net process consuming one MoOCl4(g) and 4/3 NH3(g) and producing 2/3 N2(g), 1/2 O2(g) and 4 HCl(g) per atom of solid Mo deposited by ωB97M-V with measured sublimation enthalpies (remark: this method missed its lab check) => enthalpy of reaction at 298 K 1.98 eV
reaction Ru(EtCp)2(g) + CH3OH(g) → Ru(s) + 2 EtCpH(g) + HCHO(g), EtCpH: 1-ethylcyclopentadiene by ωB97M(2) with measured sublimation enthalpies (remark: the same calculation in ωB97M-V missed its lab check) => enthalpy of reaction at 298 K 1.95 eV
reaction Ir(MeCp)(chd)(g) + 3/16 chd(g) → Ir(s) + cyclo[C(CH2)CHCHCHCH](g) + C6H6(g) + 9/8 CH4(g), chd: 1,3-cyclohexadiene by CCSD(T) with measured sublimation enthalpies => enthalpy of reaction at 298 K -0.03 eV
reaction Rh(EtCp)(CO)2(g) + 5/4 O2(g) → Rh(s) + cyclo[C(CHCH3)CHCHCHCH](g) + 2 CO2(g) + 1/2 H2O(g) by ωB97M(2) with measured sublimation enthalpies (remark: the same calculation in ωB97M-V missed its lab check) => enthalpy of reaction at 298 K -4.84 eV